DFT results

crystal & system & functional & remark & mean bond length in cation layer 1 (counted from the polarization's positive face) [Å] & mean bond length in cation layer 2 (counted from the polarization's positive face) [Å] & mean bond length in cation layer 3 (counted from the polarization's positive face) [Å] & mean bond length in cation layer 4 (counted from the polarization's positive face) [Å] & mean bond length in cation layer 5 (counted from the polarization's positive face) [Å] & mean bond length in cation layer 6 (counted from the polarization's positive face) [Å] \\
\hline
a free-standing (001) film of 6 cation layers cut from polar orthorhombic (Pca21) Hf0.5Zr0.5O2 & polar axis c, Hf and Zr in alternate planes, with 1 × (O replaced by 2 Cl) on each face per 26 Å² cell, faces named by its polarization as cut & r2SCAN+rVV10 & not checked against measurements; the film left that phase as it relaxed, and what it became depends on the search & 2.166 & 2.116 & 2.119 & 2.118 & 2.118 & 2.208 \\